DFT results

Crystal & Space group & Theory & Result \\
\hline
Ti$_{5}$ScN$_{6}$ & #12 & r2SCAN & volume 9.7 A^3/atom \\
C$_{36}$H$_{24}$N$_{6}$O$_{8}$S$_{4}$Zn$_{2}$ & #2 & r²SCAN+rVV10 & hole density-of-states effective mass 8.5 m_0; N$_{V}$ (300 K) 6.2e+20 per cm³; energy offset between the first and second valence bands 0.01 eV \\